DFT results

| formula | symmetry | functional | result |
|---|---|---|---|
| hexagonal perovskite Ta4Ba5O15 | - | Boltzmann equation in r²SCAN | share of the lattice thermal conductivity that is tunnelling between modes at 300 K by the Boltzmann equation in r2SCAN 13.46 %; ratio of the best direction's lattice thermal conductivity to the worst's at 300 K by the Boltzmann equation in r2SCAN 1.62; lattice thermal conductivity in its worst direction at 300 K by the Boltzmann equation in r2SCAN 2.39 W/(m K); mean width of the phonons, as a share of their frequency, at 300 K by the Boltzmann equation in r2SCAN 1.94 %; mean lattice thermal conductivity at 300 K by the Boltzmann equation in r2SCAN 3.38 W/(m K); mean lattice thermal conductivity in r2SCAN at 300 K in grains of 20 nm 2.02 W/(m K) |
| Mg3MnTe4 | P-4m2 | Boltzmann equation in r²SCAN | share of the lattice thermal conductivity that is tunnelling between modes at 300 K by the Boltzmann equation in r2SCAN 0.63 %; mean width of the phonons, as a share of their frequency, at 300 K by the Boltzmann equation in r2SCAN 0.90 % |
| GaMg2CuSe4 | I-42m, No. 121 | Boltzmann equation in r²SCAN | share of the lattice thermal conductivity that is tunnelling between modes at 300 K by the Boltzmann equation in r2SCAN 2.00 %; ratio of the best direction's lattice thermal conductivity to the worst's at 300 K by the Boltzmann equation in r2SCAN 1.09; lattice thermal conductivity in its worst direction at 300 K by the Boltzmann equation in r2SCAN 5.52 W/(m K); mean width of the phonons, as a share of their frequency, at 300 K by the Boltzmann equation in r2SCAN 1.60 %; mean lattice thermal conductivity at 300 K by the Boltzmann equation in r2SCAN 5.84 W/(m K); mean lattice thermal conductivity in r2SCAN at 300 K in grains of 20 nm 1.64 W/(m K) |
| Al4BaO7 | C2/c, No. 15 | Boltzmann equation in r²SCAN | share of the lattice thermal conductivity that is tunnelling between modes at 300 K by the Boltzmann equation in r2SCAN 7.83 %; mean width of the phonons, as a share of their frequency, at 300 K by the Boltzmann equation in r2SCAN 1.23 %; mean lattice thermal conductivity in r2SCAN at 300 K 7.1 W/(m K) |
| LiZn2GaS4 | I-42m | Boltzmann equation in r²SCAN | share of the lattice thermal conductivity that is tunnelling between modes at 300 K by the Boltzmann equation in r2SCAN 0.72 %; ratio of the best direction's lattice thermal conductivity to the worst's at 300 K by the Boltzmann equation in r2SCAN 1.09; lattice thermal conductivity in its worst direction at 300 K by the Boltzmann equation in r2SCAN 15.07 W/(m K); mean width of the phonons, as a share of their frequency, at 300 K by the Boltzmann equation in r2SCAN 1.06 %; mean lattice thermal conductivity in r2SCAN at 300 K 15.5 W/(m K) |
| Bi2Se2S | R-3m | Boltzmann equation in r²SCAN+rVV10 | share of the lattice thermal conductivity that is tunnelling between modes at 300 K by the Boltzmann equation in r2SCAN 6.00 %; ratio of the best direction's lattice thermal conductivity to the worst's at 300 K by the Boltzmann equation in r2SCAN 3.32; lattice thermal conductivity in its worst direction at 300 K by the Boltzmann equation in r2SCAN 0.92 W/(m K); mean width of the phonons, as a share of their frequency, at 300 K by the Boltzmann equation in r2SCAN 3.20 %; mean lattice thermal conductivity at 300 K by the Boltzmann equation in r2SCAN 2.34 W/(m K) |
| yttrium titanium oxysulfide | I4/mmm, No. 139 | Boltzmann equation in r²SCAN | share of the lattice thermal conductivity that is tunnelling between modes at 300 K by the Boltzmann equation in r2SCAN 6.88 %; ratio of the best direction's lattice thermal conductivity to the worst's at 300 K by the Boltzmann equation in r2SCAN 2.44; lattice thermal conductivity in its worst direction at 300 K by the Boltzmann equation in r2SCAN 3.69 W/(m K); mean width of the phonons, as a share of their frequency, at 300 K by the Boltzmann equation in r2SCAN 2.78 %; mean lattice thermal conductivity in r2SCAN at 300 K 7.24 W/(m K) |
| silicon monotelluride | Cmc21, No. 36 | Boltzmann equation in r²SCAN+rVV10 | share of the lattice thermal conductivity that is tunnelling between modes at 300 K by the Boltzmann equation in r2SCAN 0.00 %; ratio of the lattice thermal conductivity in r2SCAN with dispersion forces at 300 K in the best direction to that in the worst 8.8; lattice thermal conductivity in its worst direction at 300 K by the Boltzmann equation in r2SCAN 1.58 W/(m K); mean width of the phonons, as a share of their frequency, in r2SCAN with dispersion forces at 300 K 0.8 %; mean lattice thermal conductivity at 300 K by the Boltzmann equation in r2SCAN 9.58 W/(m K) |
| GaSiTe3 | P-31m, No. 162 | Boltzmann equation in r²SCAN+rVV10 | share of the lattice thermal conductivity that is tunnelling between modes at 300 K by the Boltzmann equation in r2SCAN 11.31 %; ratio of the best direction's lattice thermal conductivity to the worst's at 300 K by the Boltzmann equation in r2SCAN 2.05; lattice thermal conductivity in r2SCAN with dispersion forces at 300 K in the worst direction 0.74 W/(m K); mean width of the phonons, as a share of their frequency, in r2SCAN with dispersion forces at 300 K 4.9 %; mean lattice thermal conductivity at 300 K by the Boltzmann equation in r2SCAN 1.25 W/(m K) |
| chalcopyrite magnesium silicon arsenide | I-42d, No. 122 | Boltzmann equation in r²SCAN+rVV10 | share of the lattice thermal conductivity that is tunnelling between modes at 300 K by the Boltzmann equation in r2SCAN 0.67 %; ratio of the best direction's lattice thermal conductivity to the worst's at 300 K by the Boltzmann equation in r2SCAN 1.01; lattice thermal conductivity in its worst direction at 300 K by the Boltzmann equation in r2SCAN 19.63 W/(m K); mean width of the phonons, as a share of their frequency, at 300 K by the Boltzmann equation in r2SCAN 0.54 %; mean lattice thermal conductivity in r2SCAN with dispersion forces at 300 K 19.7 W/(m K) |
| CdLi2SiTe4 | I-42m, No. 121 | Boltzmann equation in r²SCAN | share of the lattice thermal conductivity that is tunnelling between modes at 300 K by the Boltzmann equation in r2SCAN 1.80 %; ratio of the best direction's lattice thermal conductivity to the worst's at 300 K by the Boltzmann equation in r2SCAN 1.67; lattice thermal conductivity in its worst direction at 300 K by the Boltzmann equation in r2SCAN 2.45 W/(m K); mean width of the phonons, as a share of their frequency, at 300 K by the Boltzmann equation in r2SCAN 1.38 %; mean lattice thermal conductivity in r2SCAN at 300 K 3.5 W/(m K) |
| Cu2AgPS4 | Pmn21, No. 31 | Boltzmann equation in r²SCAN | share of the lattice thermal conductivity that is tunnelling between modes at 300 K by the Boltzmann equation in r2SCAN 12.68 %; ratio of the best direction's lattice thermal conductivity to the worst's at 300 K by the Boltzmann equation in r2SCAN 1.16; lattice thermal conductivity in r2SCAN at 300 K in the worst direction 1.14 W/(m K); mean width of the phonons, as a share of their frequency, at 300 K by the Boltzmann equation in r2SCAN 4.99 %; mean lattice thermal conductivity at 300 K by the Boltzmann equation in r2SCAN 1.25 W/(m K) |
| GaZn3LuO6 | R3m, No. 160 | Boltzmann equation in r²SCAN | share of the lattice thermal conductivity that is tunnelling between modes at 300 K by the Boltzmann equation in r2SCAN 1.28 %; ratio of the best direction's lattice thermal conductivity to the worst's at 300 K by the Boltzmann equation in r2SCAN 2.26; lattice thermal conductivity in its worst direction at 300 K by the Boltzmann equation in r2SCAN 10.37 W/(m K); mean width of the phonons, as a share of their frequency, at 300 K by the Boltzmann equation in r2SCAN 1.46 %; mean lattice thermal conductivity in r2SCAN at 300 K 19.0 W/(m K) |
| W8Sn5O22 | P63/m, No. 176 | Boltzmann equation in r²SCAN | share of the lattice thermal conductivity that is tunnelling between modes at 300 K by the Boltzmann equation in r2SCAN 8.80 %; ratio of the best direction's lattice thermal conductivity to the worst's at 300 K by the Boltzmann equation in r2SCAN 1.49; lattice thermal conductivity in its worst direction at 300 K by the Boltzmann equation in r2SCAN 2.76 W/(m K); mean width of the phonons, as a share of their frequency, at 300 K by the Boltzmann equation in r2SCAN 1.62 %; mean lattice thermal conductivity in r2SCAN at 300 K 3.66 W/(m K) |
| Sr2Sn | Pnma | Boltzmann equation in r²SCAN+rVV10 | share of the lattice thermal conductivity that is tunnelling between modes at 300 K by the Boltzmann equation in r2SCAN 10.78 %; ratio of the best direction's lattice thermal conductivity to the worst's at 300 K by the Boltzmann equation in r2SCAN 1.07; lattice thermal conductivity in its worst direction at 300 K by the Boltzmann equation in r2SCAN 1.13 W/(m K); mean width of the phonons, as a share of their frequency, at 300 K by the Boltzmann equation in r2SCAN 1.94 %; mean lattice thermal conductivity in r2SCAN with dispersion forces at 300 K 1.17 W/(m K) |
| HfTe4 | P4/mcc, No. 124 | Boltzmann equation in r²SCAN | share of the lattice thermal conductivity that is tunnelling between modes at 300 K by the Boltzmann equation in r2SCAN 2.37 %; mean width of the phonons, as a share of their frequency, in r2SCAN at 300 K 1.3 % |